DFT results

Crystal; System; Method; Remark; Result
W(110) (clean surface); "reaction Mo(CO)6 → Mo(CO)5* + CO* at a full inhibitor layer of butyltrihydroxysilane (bound by Si(nBu)(OH)3 → SiC4H11O3* + ½ H2; 5.4 per nm²), less one molecule per cell,, cell footprint 1.48 nm², gas pressure set to 10 Pa"; transition-state theory on optB88-vdW//r²SCAN+rVV10; "not checked against measurements; from a constrained structure, not a true saddle; the inhibitors move aside, over an unknown barrier; the reference layer relaxed to a lower form; with estimated vibrations"; "Arrhenius parameter Ea for the rate constant from the adsorbed state at 250 °C 2.60 eV; log10 of the surface reaction rate constant relative to the adsorbed state, k in s⁻¹, T = 250 °C -15.0; log10 of the site-normalised forward rate (s⁻¹) at 250 °C, reverse step neglected -21.0"
amorphous HfO₂ with 6.7×10¹⁴ OH/cm²; "reaction O-H* + Hf(OtBu)4 → O-Hf(OtBu)3* + tBuOH (Hf(OtBu)4 = tetrakis(tert-butoxo)hafnium) at a full inhibitor layer of aniline (bound by aniline + OH* → C6H6N* + H2O; 4.2 per nm²), cell footprint 1.19 nm², gas pressure set to 10 Pa"; transition-state theory on HSE06-D3(BJ)//r²SCAN+rVV10; "not checked against measurements; a surface atom is drawn up, over an unknown barrier; an unconfirmed saddle; crowded by its periodic images; one patch of a glass that a learned potential made; the separated products may be too high; with estimated vibrations"; "log10(r_net / s⁻¹) per site at 150 °C, competing reactions neglected -26.9; log10(r_net / s⁻¹) per site at 250 °C, competing reactions neglected -23.3; log10(r_net / s⁻¹) per site at 350 °C, competing reactions neglected -20.9"
amorphous SiO₂ with a surface OH concentration of 4.1 × 10¹⁴ cm⁻²; "etch step (*O)2SiF2 + PF5(g) → (*O)SiF3 + *OPF4 (PF5 breaking the Si-O back bond; once the site has reacted with 1 HF), Si site, starting coordination 2 F (1.57, 1.58 Å) + 2 O (1.59, 1.61 Å), rupture of the 1.59 Å bond, lateral cell area 1.45 nm²"; transition-state theory on HSE06-D3(BJ)//r²SCAN+rVV10 with a ωB97M-V cluster correction; "r2SCAN+rVV10 missed its lab check on barriers; one patch of a glass that a learned potential made; one site of one small amorphous model; the surface is metastable, as it has a lower form"; "log10 of the elementary-step rate per free surface site in s⁻¹ from the gas at p = 1 Torr and T = 25 °C -14.4; log10 of the elementary-step rate per free surface site in s⁻¹ from the gas at p = 1 Torr and T = 250 °C -8.3; log10 of the elementary-step rate per free surface site in s⁻¹ from the gas at p = 1 Torr and T = 600 °C -4.9; decadic logarithm of the barrier-crossing rate constant in s⁻¹ from the adsorbed state at 25 °C -11.2; decadic logarithm of the barrier-crossing rate constant in s⁻¹ from the adsorbed state at 250 °C -1.8; decadic logarithm of the barrier-crossing rate constant in s⁻¹ from the adsorbed state at 600 °C 3.2"
amorphous Al2O3 with 7.2 F per nm²; reaction F* + aniline → NHPh* + HF, 1.11 nm² cell, gas at 10 Pa; transition-state theory on rev-vdW-DF2//r²SCAN+rVV10; "this method missed its lab check on sticking probabilities; one patch of a glass that a learned potential made; the slab has a lower form"; "log10 of the rate constant of the reverse reaction in s⁻¹ at 250 °C 12.0; log10 of the reaction probability per surface collision at 250 °C -9.3"
nickel interstitial in methylated silica glass (SiCOH) with two methyls per three silicon atoms; charge state 0, averaged over cells; PBEsol on r²SCAN geometries; "not checked against measurements; the glass is a bond-switching model; a saddle is unconfirmed"; diffusion barrier for 10 Å of travel starting at the global-minimum site 1.24 eV
non-crystalline In-Ga oxide of metal composition In:Ga = 1:2; "In atom (with a share of the trapped electrons; neighbours O at 2.11, 2.14, 2.14 and 2.60 Å; nearest metal In at 2.75 Å; 3.91 Å from the defect) at an O vacancy holding one H (charge -1; as H on metal; the missing O was bonded to 4 Ga; nearest metals Ga at 1.7 Å, Ga at 2.0 Å, Ga at 2.2 Å, Ga at 2.2 Å and Ga at 3.3 Å)"; r2SCAN; "a learned potential made the glass; it may ionize in a larger cell; metals trap two of the electrons, and in HSE06 such forms are almost never as stable as charge +1"; change in s-orbital occupation in the atomic sphere relative to the same atom in the defect-free structure 0.19
hydrogen-passivated Si₀.₅Ge₀.₅(100)-(2×1) surface with a single H on every dimer atom; reaction aniline → NHPh* + H* (by N-H scission, opening one of the surface's Si-Ge bonds), 1.22 nm² supercell; r²SCAN+rVV10; "not checked against measurements; one random arrangement of the alloy"; adsorbed-product state energy with respect to the isolated reactants -0.50 eV
elementary step CNH* + * → CN* + H* on Mo(111); -; rev-vdW-DF2; not checked against measurements; surface reaction energy ΔE, each adsorbate in its own cell -0.64 eV
bare Ru(0001); "tricarbonyl(trimethylenemethane)ruthenium adsorbed on a full inhibitor layer of trimethoxy(propyl)silane (bound by Si(nPr)(OMe)3 → SiC6H15O3* + ½ H2; 1.9 per nm²), less one molecule per cell,, 1.57 nm² cell"; rev-vdW-DF2//r²SCAN+rVV10; not checked against measurements; energy change on adsorption of the intact molecule (negative if bound) -0.81 eV
gaseous Fe(CO)3(N2)⁺; quartet, cation of: tricarbonyl(dinitrogen)iron; ωB97X-D3(BJ); a ground state's spin is unsure; ZPE 0.814 eV
amorphous Si4O5N2; one CO molecule, at one cell's bottleneck, in a ring of 6 Si, 3 N and 3 O atoms, centred 2.05 Å from the nearest atom of the undisturbed glass, closest contact O to O 2.47 Å; transition-state theory on r²SCAN+rVV10; "not checked against measurements; a learned potential made the glass; for the intact gas, which may also react with the glass; uncertain by an order of magnitude or more; a real film may be far more permeable"; "log10 of that cell's dilute-gas permeability in mol/(m s Pa) at 25 °C -37.6; log10 of that cell's dilute-gas permeability in mol/(m s Pa) at 200 °C -29.5; log10 of that cell's dilute-gas permeability in mol/(m s Pa) at 400 °C -25.3; log10 of that cell's dilute-gas permeability in mol/(m s Pa) at 900 °C -21.0"
gaseous tetrakis(tert-butoxo)zirconium (Zr(OtBu)4); Zr atom (bonded to 4 O), isolated-molecule calculation; r²SCAN+rVV10; -; "smallest bonded Zr–O distance 1.93 Å; longest Zr–O bond 1.94 Å"
amorphous oxide with a metal composition of In:Ga:Zn = 2:1:3; "Zn atom (bonded to 5 O; 3.57 Å from the defect) at an O vacancy holding one H (charge -1; as H on metal; the missing O was bonded to 2 In and 2 Zn; nearest metals Zn at 1.9 Å, In at 1.9 Å, Zn at 2.3 Å, In at 2.6 Å and Zn at 3.7 Å)"; r2SCAN; "not checked against measurements; a learned potential made the glass; it may ionize in a larger cell; metals trap two of the electrons, and in HSE06 such forms are almost never as stable as charge +1; without the cell's charged background, about 0.2 eV higher per unit of positive charge; with the core hole its sign may differ"; "initial-state Zn 1s core-level binding energy shift relative to the Zn average in the defect-free film -0.44 eV; initial-state Zn 1s core-level shift (CLS) from the same atom's binding energy in the pristine structure -0.11 eV"
wurtzite-type AlN substituted with beryllium on 18.8% of the cation sites and compensating nitrogen vacancies on 6.25% of the nitrogen sites; cell and ions relaxed to zero stress, single Al₃₉Be₉N₄₅ SQS cell; LDA; not checked against measurements; "a lattice parameter 3.069 Å; c-axis length 4.875 Å"
gas-phase dissociation Zr(CF3)(OMe)3⁺ (rearranged) → Zr(CF3)(OMe)2⁺ (rearranged) + OCH3; -; ωB97M-V//ωB97X-D3(BJ); not checked against measurements; energy change on dissociation at 0 K 1.38 eV
Gd-substituted Al₀.₇₅Sc₀.₂₅N in the zinc blende structure, with a Gd cation site fraction of 16.7%; cell and ions relaxed to zero stress, single Al₂₈Sc₁₂Gd₈N₄₈ SQS cell; HSE06 on r²SCAN+rVV10 geometries; "not checked against measurements; 4f levels left out"; "ΔE_VBM with respect to the wurtzite phase (aligned at anion sites) -0.10 eV; conduction band minimum relative to that of the wurtzite phase, anion-aligned -0.49 eV"
gas-phase reaction AsH2Et → AsH + C2H6; -; ωB97M(2)//PBE0-D3(BJ); "not checked against measurements; the products need a change of spin"; enthalpy of activation at 298 K (one step) 202.7 kJ/mol
gaseous Te(OEt)2; name: diethoxotellurium; ωB97M-V//ωB97X-D3(BJ); -; "Te 5p character of the excess-electron orbital in the relaxed anion 90 %; O 2p character of the excess-electron orbital in the relaxed anion 6 %; root-mean-square orbital radius r_rms of the excess electron (relaxed anion) 1.7 Å"
a-Si₃N₄ surface model with 4.3 NH₂ sites and 4.3 NH sites per nm²; "etch step (*N)SiF3 + HF(g) + HF(g) → *NH + HF(g) + SiF4(g) (HF breaking the last Si-N back bond, with a second HF as the proton's relay; once the site has reacted with 2 HF; the site also has a dative bond to *NH2), attack on the 1.73 Å bond of Si, initially 1.61, 1.61 and 1.63 Å from its three F neighbours and 1.73 and 2.15 Å from its two N neighbours, 1.16 nm² slab cell"; HSE06-D3(BJ)//r²SCAN+rVV10; "its edge-sharing tetrahedra may be unusually reactive; one patch of a glass that a learned potential made; one site of one small amorphous model; the surface is metastable, as it has a lower form"; "computed HOMO–LUMO gap of the thin slab after the step (including surface states, any gaseous product removed) 4.46 eV; highest occupied orbital energy ε_HOMO of the slab relative to E_vac (post-step, any volatile product removed) -5.29 eV; lowest unoccupied orbital energy ε_LUMO of the slab relative to E_vac (post-step, any volatile product removed) -0.83 eV"
added hydrogen atom in amorphous TiN; most favorable site in a single supercell, 1.91, 1.93, 2.02 and 2.02 Å from nearby Ti atoms, zero-point energy not included; r2SCAN; "not checked against measurements; a learned potential made the glass"; absorption energy per atom at the most stable site relative to H₂ gas -0.72 eV
non-crystalline In-Ga oxide of metal composition In:Ga = 1:1; "O atom (bonded to 2 In and 1 Ga; 3.80 Å from the defect) at interstitial H (charge -1; as H on metal; nearest metals Ga at 1.6 Å, Ga at 2.0 Å, Ga at 2.8 Å, In at 3.2 Å and In at 3.2 Å)"; LAK on r²SCAN geometries; "such values missed their lab check; a learned potential made the glass; usually not the lowest form at this charge"; C_Q(¹⁷O) 4.68 MHz
ZrO₂(-111) (monoclinic, hydroxylated, bridging OH at 4.5 nm⁻²); "C atom (in C4H9S; bonded to 3 H and C) of reacted BuSH (split into C4H9S (on Zr) and H (on O)), 0.75 nm⁻² coverage"; PBEsol ΔSCF on r²SCAN+rVV10 geometries; "its lab check passed, but had no case like this; other products may be lower"; EB(C 1s) (adsorbate-free surface E_vac = 0, calibrated to one experimental line) 289.15 eV
c-BAs; lithium in an interstitial position, most stable configuration on the diffusion path; PBEsol; not checked against measurements; isotropic elastic dipole in charge state +1 with the Fermi level at the VBM (positive for lattice expansion) 6.5 eV
organosilicate glass (SiCOH) with one methyl group to three Si (modelled as Si30C10O55H30); one triplet O2 molecule, at one cell's bottleneck, centred 1.83 Å from the nearest atom of the undisturbed glass, closest contact O to H 2.46 Å, at the transition state; r²SCAN+rVV10; "the glass is a bond-switching model; the search can miss sites where the gas takes an electron or reacts"; "net Bader charge on the molecule -0.02 e; guest-to-free-molecule spin moment ratio 0.99; internuclear distance of the molecule's bond 1.224 Å; maximum atomic displacement of the glass 1.08 Å; glass strain energy 0.10 eV"
reaction Ni(acac)2* → Ni(acac)* + acac* on Ni/Si-terminated NiSi(111) precovered with 1.3 acac per nm²; 1.54 nm² cell, acac: acetylacetonate; optB88-vdW//rev-vdW-DF2; "the same calculation in rev-vdW-DF2 missed its lab check on clean surfaces' barriers; the saddle has no imaginary mode on a rigid slab; it binds differently on the clean surface; DFT didn't follow the whole path; the clean surface's value is doubtful"; transition-state destabilisation relative to the clean surface, both energies referenced to the gas (positive = less stable) 0.64 eV
gaseous Sb(NH2); name: amidoantimony; binary-encounter-Bethe (BEB) theory on Hartree-Fock orbitals with an ωB97M-V threshold; "not checked against measurements; a ground state's spin is unsure"; "k_ion (Maxwellian electrons, kBT = 2 eV) 7.5e-16 m³/s; k_ion (Maxwellian electrons, kBT = 3 eV) 4e-15 m³/s; k_ion (Maxwellian electrons, kBT = 5 eV) 1.8e-14 m³/s; k_ion (Maxwellian electrons, kBT = 10 eV) 7.1e-14 m³/s"
underdense amorphous InGaZnO₄ of density 4.75 g/cm³; "Zn atom (bonded to 4 O; 3.72 Å from the defect) at an O vacancy holding two H (charge 0; as two H on metals; the missing O was bonded to 2 In and 1 Zn; nearest metals In at 2.1 Å, In at 2.5 Å, Zn at 2.5 Å, Zn at 2.6 Å and Zn at 3.7 Å)"; r2SCAN; "not checked against measurements; a learned potential made the glass; with the core hole its sign may differ"; "initial-state Zn 1s core-level binding energy shift relative to the Zn average in the defect-free film -0.28 eV; initial-state Zn 1s core-level shift (CLS) from the same atom's binding energy in the pristine structure -0.01 eV"
wurtzite AlN; substitutional phosphorus on the aluminum site, defect charge +2, conc. 1E20 cm-3, w/o free-carrier scattering, directional avg.; HSE06 (partly with r²SCAN force constants) + T-matrix and Boltzmann transport; the same calculation in r2SCAN missed its lab check on dopants that give free carriers; phonon thermal conductivity at 300 K with the defect's mass mismatch but unchanged force constants 334 W/m·K
gaseous FeOCl2; name: dichlorooxoiron; ωB97M-V//ωB97X-D3(BJ); -; ΔE_elec(triplet − quintet) 0.19 eV
substitutional Zn at the Si site 3.0 Å below the Co/Si-terminated CoSi(100) surface; -; rev-vdW-DF2; this method missed its lab check on pure metals; seg. energy (ref. like site at depth 4.4 Å, negative favors this site) 0.03 eV
As(OH)₂(H₂O)⁺ (aq); trigonal pyramidal, spin multiplicity 1; ωB97M-V/SMD//B3LYP-D4 with no outer waters; -; "E_HOMO -11.713 eV; lowest unoccupied MO energy (orbital may be spatially diffuse) 0.592 eV; solvation energy ΔE_solv in implicit solvent -382.5 kJ/mol; μ (center-of-mass origin) 5.82 D"
crystalline SiGe (F-43m) containing 6.25 Sb_Ge impurities per hundred Ge sites (1.5×10²¹ cm⁻³); non-SOC calculation, ordered alloy host at its undoped r2SCAN lattice constants, periodic neutral impurity array; r2SCAN; not checked against measurements; free-electron-to-donor ratio n/ND 1